compound; space group; system; theory; remark; average electron effective mass [m_0]
CsGeFI2; Pm; -; DFT-PBEsol; doubtful; 0.20
ordered Na₀.₅K₀.₅TaO₃; R3; at p = 2 GPa; AM05; -; 0.41
RbOH; P2₁/m; +0.75% (010) biaxial strain; DFT-PBEsol; -; 0.42
Lu2Ge2O5; P-3m1; at 6 GPa; BLYP; -; 0.38
TiSiC2; R3m; +1% biaxial strain in the (0001) plane; optB88-vdW; -; 0.78
Ta₂CaBa₃O₉; P6₃/mmc; -; DFT-r2SCAN; -; 0.91
BaAl2SnO6; I-42m; -; revTPSS; -; 0.23
ordered W₀.₅Mo₀.₅O₂; P6̄m2; -; DFT-PBEsol; -; 0.64
ordered Ba₀.₅Sr₀.₅Hf₀.₅Ti₀.₅O₃; Pmmm; -; DFT-r2SCAN; -; 0.68
Ge8SSe4Te3; Pm; -; SCAN; -; 0.26
ordered In₂S₂.₅Se₀.₅; C2; -; DFT (LDA); doubtful: the gap is so narrow that the bands may be inverted; 0.06
Ti₃La₂Li₂O₁₀; I4/mmm; -; r2SCAN+rVV10; -; 0.63